Simulation summary

Crystal & Space group & System & Theory & Remark & Result \\
\hline
Ti2NiAs & P21/m & - & DFT (LDA) & - & volume per atom 14.1 Å^3/atom \\
MgZn6Se7 & R3m & neutral V_Se (site 1 of 7), calculated in a cell of 42 atoms & hybrid DFT (HSE06) & - & calculated largest energy gap near the Fermi level 2.455 eV; calculated energy separation between the highest filled and lowest empty states 2.455 eV \\
TaRhP & Pnma & (001) surface, 10.7 Å film & PET-MAD-S 1.6 (machine-learned potential) & - & surface energy σ 2.21 J m⁻² \\
CaNi2SiAs & I4mm & (100) surface, 7.9 Å thick film & DFT (r2SCAN) & - & surface energy σ 1.29 J m⁻² \\
BaNi4O8 & R-3m & B_O (site 1 of 2), substitution level 1/16 & DFT (r2SCAN) & - & change in average atomic volume 4.064 % \\
zinc-blende Si0.5Ge0.5 & - & Re_Si, substitution level 1/27 & vdW-DF-cx & doubtful & net μ_spin per cell 0.242 μB; maximum local spin moment 0.163 μB \\
TiAu2 & I4/mmm & Sc_Au, substitution level 1/18 & r²SCAN+rVV10 & - & DOS within ~0.4 eV of E_F 0.556 states/eV per atom; spin polarization around the Fermi energy 42.73 %; net μ_spin per cell 8.303 μB; maximum local spin moment 0.978 μB \\
MoVSe2Te2 & P3m1 & Ta substituting for V, 1 in 4 & r²SCAN+rVV10 & - & substitution energy -0.17 eV \\
CeIrIn5 & P4/mmm & Ga_In (12-fold site), substitution level 1/20 & hybrid DFT (HSE06) & doubtful & net μ_spin per cell 3.808 μB \\
Cu2ZnSiS3Se & Cm & Co_Cu, substitution level 1/8 & r²SCAN+rVV10 & - & net μ_spin per cell 2 μB; maximum local spin moment 1.750 μB \\
IrSn2 & Fm-3m & Pt substituting for Ir, 1 in 8 & mBEEF & - & DOS within ~0.4 eV of E_F 0.404 states/eV per atom \\
Hg2Zn2OF6 & Fd-3m & neutral Ar_i, relative to the pure elements, supercell of 44 atoms & hybrid DFT (HSE06) & doubtful: it includes the strain energy of another functional's geometry & E_form 3.97 eV \\
Heusler ErCu2In & - & - & HISS & - & magnetic moment per atom 0.76 μ_B/atom \\
HgSe & Pmn21 & (100) surface, 7.9 Å thick film & DFT (PBEsol) & doubtful: a label or description may not fit the structure that was computed & electron affinity (EA) 4.62 eV \\
CaHgO2 & R-3m & (11-20) surface, 3.6 Å thick film & HSE12 & - & ionization potential 6.91 eV \\
SrPd4Si2 & P42/mnm & - & r²SCAN+rVV10 & - & DOS within ~0.4 eV of E_F 0.443 states/eV per atom \\
Zr3S5Te & - & isolated sheet & TASK & - & electron affinity (EA) 4.76 eV \\
Ag5Te2S & C2/c & - & DFT (r2SCAN) & - & mean S–neighbor distance (4 nearest neighbors) 2.460 Å \\
ordered Ga0.2Al0.8P0.4As0.6 & R3m & (11-20) surface, 7.9 Å thick film & PET-OMAD-S (machine-learned potential) & - & surface energy σ 0.82 J m⁻² \\
AlB3N2P2 & Cm & isolated sheet, 1 ML & HSE06+D3 & - & calculated E_g 2.71 eV \\
YZnAsO & R-3m & neutral V_Y, relative to the pure elements, supercell of 32 atoms & r²SCAN+D3(BJ) & - & E_form 7.52 eV \\
FrAg3S2 & P-3m1 & - & hybrid DFT (HSE06) & - & ΔH_f -0.52 eV per atom \\
Ag3VS3Se & R3m & Pb substituting for Ag, 1 in 12 & hybrid DFT (HSE06) & - & substitution energy -0.42 eV \\
Mn2GeBr6 & C2/m & Cu substituting for Mn, 1 in 8 & hybrid DFT (HSE06) & doubtful: the run may have ended in a false, metastable or unconverged electronic or spin state & calculated largest energy gap near the Fermi level 2.624 eV; net μ_spin per cell 34 μB \\